Calculated properties

Calculations on an O atom (neighbours Ga at 1.82 Å (which has 4 O), Zn at 2.04 Å (5 O), In at 2.20 Å (5 O), Zn at 2.23 Å (3 O); 2.74 Å from the defect) at interstitial H (charge -1; as H on metal; nearest metals Zn at 1.6 Å, Zn at 2.0 Å, Zn at 2.6 Å, Ga at 3.1 Å and Ga at 3.2 Å) in a-InGaZnO4 at a low density of 5.53 g/cm³ with LAK on r²SCAN geometries (remark: such values missed their lab check; a learned potential made the glass; usually not the lowest form at this charge) yield a C_Q(¹⁷O) of -4.06 MHz and an electric field gradient asymmetry parameter of 0.75.